First-principles data

optB88-vdW gives AlB₂As₃ (P6̄m2, #187) (under 2 GPa pressure) a density of states N(E) averaged over approximately E_F ± 0.4 eV of 0.263 states/eV per atom. PBEsol gives NbMnSi (P6̄2m, #189) an enthalpy of formation of -0.63 eV per atom. PET-OMAD-S (machine-learned potential) predicts that SnSi3C2Ge2 (Pm) (at 20 GPa) has a cell volume per atom of 13.5 Å³ per atom. r²SCAN gives BST50 (BaSrTi₂O₆) (P4/mmm, #123) ((001) biaxial strain, ε = +1.5%) a computed E_g of 2.09 eV. Experiment gives Ba0.5Sr0.5TiO3 (alloy, Pm-3m) an optical gap of 3.96 eV (film). LDA predicts that Ni₇AuIn₄ (P2/m, #10) has a density of states N(E) averaged over approximately E_F ± 0.4 eV of 0.705 states/eV per atom. PBE+U gives K4CaNi3F12 (Cmmm) a cell volume per atom of 14.5 Å³ per atom. PBEsol gives neodymium oxyfluoride (NdOF) (R3̄m, #166) (using the GdOF cell parameters) a ⟨d_NN⟩ of 2.345 Å and an avg. NN distance at the Nd site (8 neighbors) of 2.371 Å. WC gives galena (lead sulphide) (Fm3̄m, #225) ((001) biaxial strain, ε = +0.75%) a computed smallest direct gap of 0.410 eV. When unstrained PbS (rocksalt, Fm-3m) is measured, the smallest direct gap is 0.41 eV (300 K, direct). r²SCAN gives a two-dimensional crystal of germanium monotelluride (GeTe) (-0.5% in-plane biaxial strain) an EA of 3.31 eV. PET-MAD-S 1.6 (machine-learned potential) predicts that Al₃NPAs (Imm2, #44) has an enthalpy of formation of -0.69 eV per atom. PBE predicts that LN (LiNbO₃) (C2/m, #12) has a directional harmonic mean hole mass ⟨1/m_h*⟩⁻¹ of 1.492 m_e. PBE predicts that a sheet of Sb2S3 (+4.8% uniaxial strain along a shortest lattice vector) has a computed E_g of 0.37 eV.